Computed values

Within PET-MAD-S 1.6 (machine-learned potential), Zr2NbC3 (Immm) is found to have an enthalpy of mixing ΔH_mix from the Fm-3m end members ZrC and NbC of -13.85 meV/atom.